DFT results

Task: estimate the PET-OMAD-S (machine-learned potential) result for Ga3AlN3Sb (P3m1) (remark: without LO-TO splitting).
Answer: ω_max(Γ) 663 cm-1